formula & symmetry & case & method & remark & result \\
\hline
Au & Fm-3m & Al migration by the vacancy mechanism, on Au's site, paired with a vacancy of Au & r2SCAN & this method missed its lab check on differences between solutes & Q with thermal equilibrium vacancies 0.70 eV; diffusion activation energy at constant vacancy concentration 0.27 eV \\
ScAl & Pm-3m & Ni migration by the vacancy mechanism, on Sc's site, paired with a vacancy of Sc, rich limits set by the pure elements or spontaneous vacancies, ignoring other compounds & optB86b-vdW on r²SCAN geometries & the same calculation in r2SCAN missed its lab check; the whole cell distorts, so it may depend on the cell's size; may not be converged with the cell's size; an upper bound; diffusion in real samples may be far faster & E$_a$ for diffusion, equilibrium c$_v$, Sc-rich 2.76 eV; E$_a$ for diffusion, equilibrium c$_v$, Al-rich 1.81 eV \\
hexagonal Ti & P6$_3$/mmc & hafnium diffusion via vacancies, Ti-site substitutional–vacancy pair, vacancy also on the Ti site & r2SCAN & this method missed its lab check on differences between solutes; a structure wasn't relaxed in its final electronic state & Q with thermal equilibrium vacancies 2.74 eV; diffusion activation energy at constant vacancy concentration 0.40 eV \\
hexagonal MoP & P-6m2 & bismuth diffusion via vacancies, substitutional on the P site, paired with a P vacancy, chemical potentials limited by the elemental phases or spontaneous vacancy formation, competing compounds neglected & PBEsol on r²SCAN geometries & the same calculation in r2SCAN missed its lab check; diffusion in real samples may be far faster & E$_a$ for diffusion, equilibrium c$_v$, Mo-rich 4.08 eV; E$_a$ for diffusion, equilibrium c$_v$, P-rich 5.60 eV \\
orthorhombic TiSi$_2$ & Cmcm & vanadium diffusion via vacancies, replacing titanium, paired with a titanium vacancy, axes a < c < b, rich limits from the pure elements or spontaneous vacancy formation, competing compounds not considered & r2SCAN & this method missed its lab check; an upper bound; diffusion in real samples may be far faster & E$_a$ for diffusion, equilibrium c$_v$, Ti-rich 7.54 eV; E$_a$ for diffusion, equilibrium c$_v$, Si-rich 6.12 eV \\
IrSi & Pnma & Au migration by the vacancy mechanism, on Si's site, paired with a vacancy of Si, axes b < a < c, rich limits set by the pure elements or spontaneous vacancies, ignoring other compounds & r2SCAN & this method missed its lab check; diffusion in real samples may be far faster & E$_a$ for diffusion, equilibrium c$_v$, Ir-rich 2.51 eV; E$_a$ for diffusion, equilibrium c$_v$, Si-rich 3.97 eV \\
hexagonal Os & P6$_3$/mmc & chromium diffusion via vacancies, Os-site substitutional–vacancy pair, vacancy also on the Os site & r2SCAN & this method missed its lab check on differences between solutes & Q with thermal equilibrium vacancies 6.30 eV; diffusion activation energy at constant vacancy concentration 3.03 eV \\
hexagonal NbSi$_2$ & P6$_2$22 & rhodium diffusion via vacancies, substitutional on the Nb site, paired with a Nb vacancy, chemical potentials limited by the elemental phases or spontaneous vacancy formation, competing compounds neglected & RPBE on r²SCAN geometries & the same calculation in r2SCAN missed its lab check; an upper bound; diffusion in real samples may be far faster & E$_a$ for diffusion, equilibrium c$_v$, Nb-rich 7.93 eV; E$_a$ for diffusion, equilibrium c$_v$, Si-rich 6.36 eV \\
cubic RuAl & Pm-3m & gold diffusion via vacancies, Au_Al + V_Al start, lowest-energy pair with Au on the Ru site, rich limits from the elemental phases or spontaneous vacancy formation, competing phases ignored & PBEsol on r²SCAN geometries & the same calculation in r2SCAN missed its lab check; a structure wasn't relaxed in its final electronic state; the lowest pair isn't fully relaxed; a lower, disordered structure isn't counted; an upper bound; the vacancy wasn't relaxed in its final electronic state; diffusion in real samples may be far faster & E$_a$ for diffusion, equilibrium c$_v$, Ru-rich 5.67 eV; E$_a$ for diffusion, equilibrium c$_v$, Al-rich 6.93 eV \\
hexagonal ZrB$_2$ & P6/mmm & iridium diffusion via vacancies, substitutional on the Zr site, paired with a Zr vacancy, chemical potentials limited by the elemental phases or spontaneous vacancy formation, competing compounds neglected & r2SCAN & this method missed its lab check; may not be converged with the cell's size; diffusion in real samples may be far faster & E$_a$ for diffusion, equilibrium c$_v$, Zr-rich 9.30 eV; E$_a$ for diffusion, equilibrium c$_v$, B-rich 6.11 eV \\
hexagonal Pd$_2$Si & P-62m & cadmium diffusion via vacancies, substitutional on the Pd site, paired with a Pd vacancy, chemical potentials limited by the elemental phases or spontaneous vacancy formation, competing compounds neglected & optB86b-vdW on r²SCAN geometries & the same calculation in r2SCAN missed its lab check; diffusion in real samples may be far faster & E$_a$ for diffusion, equilibrium c$_v$, Pd-rich 2.80 eV; E$_a$ for diffusion, equilibrium c$_v$, Si-rich 1.79 eV \\